Computed values

We ran PBEsol on NiAg in Pmma (spins alternating (010) planes) and found that its calculated band gap is 0.00 eV.